Calculated properties

| Compound | Symmetry | Theory | Result |
|---|---|---|---|
| SiB3N3H4 | Cm | DD-r²SCANH | offset of the lowest direct gap above the band gap computed with DD-r²SCANH 0.29 eV |
| SrSnSe2 | R-3m | r²SCAN | formation energy per atom -1.34 eV atom⁻¹ |